monoclinic HfO2 in P21/c, Lu on Hf's site next to interstitial Cu, charge +2; r2SCAN; Bader charge of O (one atom 3.1 Å from the defect's centre, the lower in value of 2 sorts there): -1.36 e; Bader charge of O (mean over 2 atoms 3.1 Å from the defect's centre, the higher in value of 2 sorts there): -1.17 e; Bader charge of Hf (one atom 3.2 Å from the defect's centre): 2.61 e; Bader charge of O (one atom 3.3 Å from the defect's centre): -1.36 e; Bader charge of O (one atom 3.6 Å from the defect's centre): -1.36 e; Bader charge of O (one atom 4.1 Å from the defect's centre): -1.34 e
corundum (aluminum(III) oxide), chlorine–calcium complex (ClO–CaAl), charge +2, spin 1, about C1 symmetry, nucleus: O with 3 Al at 1.85 to 1.93 Å, 1 Ca at 2.09 Å and 1 O at 2.11 Å, 2.11 Å from the atom with the most spin; HSE06; principal ¹⁷O hyperfine value (smallest in size): -8.08 MHz; principal ¹⁷O hyperfine value (middle in size): -8.22 MHz; principal ¹⁷O hyperfine value (largest in size): -98.7 MHz; core-polarization part of the isotropic ¹⁷O hyperfine coupling: 25.0 MHz
CoSi(100) slab with one Pd atom substituted at the Co site 0.1 Å below its Co/Si-terminated surface; r2SCAN+rVV10 on rescaled rev-vdW-DF2 geometries (remark: the same calculation in rev-vdW-DF2 missed its lab check on pure metals; the slab may have a lower magnetic state); segregation energy (from the like site 4.3 Å deep, negative if this site is favored): -1.47 eV
amorphous In-Ga-Zn oxide (In:Ga:Zn = 1:3:6), O atom (bonded to 1 Ga and 2 Zn at 1.80 to 2.00 Å), defect-free, quenched sample 6; LAK on r2SCAN geometries (remark: such values missed their lab check; a learned potential made the glass); quadrupole coupling C_Q of ¹⁷O: 4.00 MHz
Ga vacancy near the interface of SiO2 on the polar faces of Al0.25Ga0.75N, 0.8 Å into the Al0.25Ga0.75N from interface 1, the metal face, (0001), of Al0.25Ga0.75N against SiO2, at a site bonded to 3 N + 1 O; TASK (remark: one site in one model; includes a wider rearrangement of the stack; the same calculation in HSE06 missed its lab check); transition level above valence band of Al0.25Ga0.75N (+2/+1): 1.41 eV; transition level above valence band of Al0.25Ga0.75N (+1/-2): 1.49 eV
reduced-density amorphous InGaZnO4 (ρ = 5.24 g cm⁻³), O atom (of a hydroxyl; neighbours Zn at 1.91 Å (which has 3 O), Zn at 1.95 Å (4 O); H at 0.968 Å; 0.97 Å from the defect) at interstitial H (charge +1; as a hydroxyl; nearest metals Zn at 2.5 Å, Zn at 2.6 Å, Ga at 3.3 Å, Zn at 3.4 Å and In at 3.4 Å); HSE06 ΔSCF on r2SCAN geometries (remark: a learned potential made the glass; includes a lasting rearrangement of the glass; without the cell's charged background, about 0.2 eV higher per unit of positive charge); core-level O 1s binding-energy shift (relative to its element's mean in the defect-free film): 1.01 eV
an O dangling bond (backed by two Hf) near the interface of amorphous HfO2 on monolayer MoS2, 1.2 Å into the amorphous HfO2 from interface 1, total charge 0, reaction: O-H + H′2 → O-H′ + HH′; HSE06+D3(BJ) (remark: one path at one site in one model; not checked against measurements); forward barrier: 1.25 eV; reverse barrier: 1.25 eV; reaction energy (final less initial state): 0.00 eV
gaseous GeH2(OMe2), name: (dimethyl ether)dihydridogermanium; binary-encounter-Bethe (BEB) theory on Hartree-Fock orbitals with an ωB97M-V threshold (remark: this method missed its lab check); peak total electron-impact ionization cross section: 11.8 Å²
non-crystalline Ga-Zn oxide of metal composition Ga:Zn = 5:1, O atom (neighbours Ga at 1.82 Å (which has 4 O), Ga at 1.84 Å (4 O), Ga at 1.98 Å (5 O)), quenched sample no. 1, free of defects, convolved with a 1 eV broadening function, energies calibrated on the observed peak of ZnO; r2SCAN with half a core hole (remark: not checked against measurements; a learned potential made the glass); peak cross-section of the O K-edge absorption (1st of 3 peaks): 0.81 Mb; peak cross-section of the O K-edge absorption (2nd of 3 peaks): 1.14 Mb; peak cross-section of the O K-edge absorption (3rd of 3 peaks): 1.05 Mb
hydroxylated monoclinic ZrO2(-111), with 4.5 bridging OH per nm², C atom (bonded to 2 H, N and C; one of 4 alike) of intact adsorbed Zr(NEtMe)4, coverage 0.75 per nm²; PBEsol ΔSCF on r2SCAN+rVV10 geometries (remark: not checked against measurements; a bond of the surface opens); core-level C 1s binding-energy shift (relative to C bonded to 2 H, N and C in gaseous Zr(NEtMe)4): -0.92 eV
Al(CH3)3F(a) → Al(CH3)3(a) + F(a) on the Pt(111) facet; harmonic transition-state theory on rev-vdW-DF2 (remark: this method missed its lab check on barriers; a bond is so stretched that an adsorbate may be little more than its pieces); log10 of the forward rate constant in s⁻¹ (200 °C): -4.5; log10 of the forward rate constant in s⁻¹ (300 °C): -1.5; log10 of the forward rate constant in s⁻¹ (400 °C): 0.6
interstitial H in amorphous In-Ga-Zn oxide (In:Ga:Zn = 4:2:3), 168-atom sample no. 5; HSE06 + transition-state theory with r2SCAN prefactors (remark: a learned potential made the glass; the activation energy is too high, to judge by measurements); log10 of the diffusivity's Arrhenius prefactor in cm²/s (charge +1, 100 to 400 °C): -0.5
complex of one oxygen vacancy and 2 hydrogen atoms near the interface of orthorhombic-phase Hf0.5Zr0.5O2(100) on amorphous SiO2, 1.9 Å from interface 1 on the amorphous SiO2 side; TASK (remark: one site in one model; a metastable level in HSE06; the passivant doesn't stay bonded at the defect; the same calculation in HSE06 missed its lab check); transition level above valence band of orthorhombic Hf0.5Zr0.5O2 (+2/+1): 5.04 eV; transition level above valence band of orthorhombic Hf0.5Zr0.5O2 (+1/0): 0.66 eV; transition level above valence band of orthorhombic Hf0.5Zr0.5O2 (0/-1): 5.00 eV; transition level above valence band of orthorhombic Hf0.5Zr0.5O2 (-1/-2): 3.65 eV
gas-phase protolysis MoH(NH2)Cp2 + NH3 → Mo(NH2)2Cp2 + H2; transition-state theory with Eckart tunneling on ωB97M-V//ωB97X-D3(BJ) (remark: this method missed its lab check on rates); log10 of the rate constant in cm³ molecule⁻¹ s⁻¹ (100 °C, high-pressure limit): -39.6; log10 of the rate constant in cm³ molecule⁻¹ s⁻¹ (200 °C, high-pressure limit): -34.1; log10 of the rate constant in cm³ molecule⁻¹ s⁻¹ (300 °C, high-pressure limit): -30.4; log10 of the rate constant in cm³ molecule⁻¹ s⁻¹ (400 °C, high-pressure limit): -27.8
Al3YN4 in Cm, gold substitutional on yttrium (AuY), atomically ordered alloy; r2SCAN; distance from the Au atom to its nearest neighbour, N (charge +2): 2.02 Å; displacement of the Au atom from the lattice site (charge +2): 0.89 Å; distance from the Au atom to its nearest neighbour, N (charge 0): 2.12 Å; displacement of the Au atom from the lattice site (charge 0): 0.16 Å; distance from the Au atom to its nearest neighbour, N (charge -2): 2.09 Å; displacement of the Au atom from the lattice site (charge -2): 0.55 Å
β-Si3N4(10-10) with 4.5 NH2 and 4.5 NH per nm², C atom (in C5H7O2, which has no bond to the surface; bonded to O and 2 C; one of 2 alike) of reacted acetylacetone (enol) (split into C5H7O2 (with no bond to the surface) and H (on N)), coverage 0.76 per nm²; r2SCAN ΔSCF on r2SCAN+rVV10 geometries (remark: not checked against measurements; other products may be lower); core-level C 1s binding-energy shift (relative to C bonded to O and 2 C in gaseous Hacac, C-O 1.25 Å, C-C 1.43 to 1.50 Å): -2.07 eV; initial-state part of the C 1s shift (relative to C bonded to O and 2 C in gaseous Hacac, C-O 1.25 Å, C-C 1.43 to 1.50 Å): -0.92 eV; final-state (screening) part of the C 1s shift (relative to C bonded to O and 2 C in gaseous Hacac, C-O 1.25 Å, C-C 1.43 to 1.50 Å): -1.15 eV
amorphous indium gallium zinc oxide with an atomic ratio of In:Ga:Zn = 1:3:2, Ga atom (bonded to 4 O; 3.22 Å from the defect) at interstitial H (charge +1; as a hydroxyl; nearest metals Zn at 2.3 Å, In at 2.6 Å, Ga at 2.8 Å, Zn at 2.9 Å and Ga at 2.9 Å); r2SCAN (remark: such values missed their lab check; a learned potential made the glass; includes a lasting rearrangement of the glass); quadrupole coupling C_Q of ⁷¹Ga: 21.3 MHz; field-gradient asymmetry η: 0.30
zinc-blende cadmium(II) telluride in F-43m, sodium–chlorine complex (NaCd–ClTe), trigonal C_3v center, charge q = 0; r2SCAN (remark: the cell may be too small); bond length Cl-Na (at the defect, 64-site cell, one k-point): 2.691 Å; net spin moment: 0 μB
initially clean rutile SnO2(110) with 0.8 O atoms per nm² each replaced by 2 Br atoms, reaction O(surface) + Br2(g) → 2 Br(surface) + 1/2 O2(g), 1.29 nm² slab cell; r2SCAN+rVV10 (remark: not checked against measurements; sensitive to the slab's thickness); mean reaction energy (from zero up to this coverage): -1.10 eV
NO on NH2/H-terminated Si(100)-(2×1), one of each per dimer, with the NH2 groups all on one side of the dimer row, associative (non-dissociative) adsorption at 0.85 nm⁻²; HSE06-D3//r2SCAN+rVV10 (remark: not checked against measurements; at best metastable, as a reacted form is lower in r2SCAN+rVV10); adsorption energy (negative if bound): -0.15 eV
wurtzite BeO in P63mc, vacancy of O, net spin 1 μB at charge -1 and 0 μB at charge -2; HSE06 (remark: one charge is never the lowest (negative U); such values missed their lab check); relaxation energy (charge -1, from the geometry of charge -2): 1.87 eV; Huang Rhys factor (charge -1, from the geometry of charge -2): 29; effective phonon energy (charge -1, along the -1/-2 configuration coordinate): 56 meV; relaxation energy (charge -2, from the geometry of charge -1): 2.08 eV; Huang Rhys factor (charge -2, from the geometry of charge -1): 33; effective phonon energy (charge -2, along the -1/-2 configuration coordinate): 57 meV
gas-phase dissociative ionization e⁻ + CoCp(SMe2) → Co(SMe2)⁺ + Cp + 2 e⁻; B2GP-PLYP-D3(BJ)//ωB97X-D3(BJ) (remark: not checked against measurements); thermochemical threshold energy at 0 K: 9.46 eV
2H-moly disulfide, oxygen–nitrogen complex (OS–NS), 2H polytype, at the measured lattice, charge -1, C3v symmetry, atom: the defect's O, with 3 Mo and 1 N as neighbours; r2SCAN; single-atom (Einstein) wavenumber (stiffest axis, with all other atoms held): 584 cm-1; single-atom (Einstein) wavenumber (middle axis, with all other atoms held): 430 cm-1; single-atom (Einstein) wavenumber (softest axis, with all other atoms held): 428 cm-1
AlGa7As8 in F-43m, hydrogen substitutional on arsenic (HAs), ordered-alloy host, Wyckoff position 16e, coordinated by 4 Ga atoms (mean bond length 2.46 Å); r2SCAN; Bader charge of the H atom (defect charge +2): -0.42 e; Bader charge of the H atom (defect charge 0): -0.40 e; Bader charge of the H atom (defect charge -2): -0.40 e